Compound	Symmetry	Case	Method	Result
Al₃PdSi₂Y₃	P-62m	-	LDA	density of states within about 0.2 eV of the Fermi energy 0.395 states/eV per atom
PtPdCd	C2/m	-	r2SCAN	density of states within about 0.2 eV of the Fermi energy 0.481 states/eV per atom
ordered K₁.₅Na₀.₅N₂Br	Cm	at the lattice parameters of K₃NaN₄Cl₂	r2SCAN+SOC	density of states within about 0.2 eV of the Fermi energy 0.490 states/eV per atom
MoPt	P-6m2	at the lattice parameters of MoRu	PBEsol	density of states within about 0.2 eV of the Fermi energy 0.707 states/eV per atom; avg. Fermi velocity v_F 6.013 10⁵ m/s; directionally averaged bare plasma frequency 7.343 eV; Drude ħω_p (ab-plane component) 7.507 eV; intraband plasma frequency ω_p (E ∥ c) 7.004 eV; bulk resistivity × MFP, directional mean 6.152 10⁻¹⁶ Ω m²
AuBa₂	P-3m1	-	HSE06	density of states within about 0.2 eV of the Fermi energy 0.693 states/eV per atom; avg. Fermi velocity v_F 4.917 10⁵ m/s; modulus of rigidity (Hill average) 5.57 GPa; isotropic Young's modulus in the Voigt–Reuss–Hill (VRH) scheme 14.37 GPa; stiffness matrix element C11 25.40 GPa; stiffness matrix element C12 8.37 GPa
CdCu	P-6m2	-	r2SCAN	density of states within about 0.2 eV of the Fermi energy 0.304 states/eV per atom; avg. Fermi velocity v_F 12.10 10⁵ m/s
CdGa₂Ti	P4/mmm	-	LDA	density of states within about 0.2 eV of the Fermi energy 0.347 states/eV per atom; avg. Fermi velocity v_F 5.937 10⁵ m/s
Cu5Ge	R32	+2.4% biaxial strain in the (0001) plane, other dimensions held	r2SCAN-L	density of states within about 0.2 eV of the Fermi energy 0.307 states/eV per atom; energy relative to the unstrained structure 12.31 meV atom⁻¹; half-trace of the in-plane stress tensor (compression negative) 6.479 GPa
Al₃Cu₂NiY₃	P-62m	-	r2SCAN+rVV10	density of states within about 0.2 eV of the Fermi energy 0.721 states/eV per atom
C₄Mo₂TaV	R-3m	-	r2SCAN+SOC	density of states within about 0.2 eV of the Fermi energy 0.528 states/eV per atom
IrPtRhTi	Pmmm	-	PBEsol	density of states within about 0.2 eV of the Fermi energy 0.482 states/eV per atom; avg. Fermi velocity v_F 5.369 10⁵ m/s; modulus of rigidity (Hill average) 174.2 GPa; isotropic Young's modulus in the Voigt–Reuss–Hill (VRH) scheme 435.0 GPa; Poisson's ratio ν_H in the Hill approximation 0.248; longitudinal wave velocity of the polycrystalline aggregate 5.738 km/s
Mg2Co3Ga	R-3m	-2% biaxial strain in the (0001) plane	PBEsol+SOC	density of states within about 0.2 eV of the Fermi energy 0.825 states/eV per atom; maximum local spin moment 1.294 Bohr magnetons; maximum absolute m_orb over all atomic sites 0.080 Bohr magnetons